Calculated properties

Crystal & Symmetry & Functional & Result \\
\hline
Mo2Cs3O7Br & P6_3/mmc, #194 & r2SCAN & √⟨u²⟩ per Cartesian component for Cs at 298 K 0.152 angstrom; √⟨u²⟩ per Cartesian component for Mo at 298 K 0.124 angstrom; √⟨u²⟩ per Cartesian component for O at 298 K 0.169 angstrom; √⟨u²⟩ per Cartesian component for Br at 298 K 0.189 angstrom \\
Bi2Se2S & R3m, #160 & r²SCAN+rVV10 & convex hull distance ΔE_hull 23 meV/atom; cohesive energy per atom 3.14 eV/atom; density ρ 7.19 g/cm^3; formation energy with SOC -0.310 eV/atom \\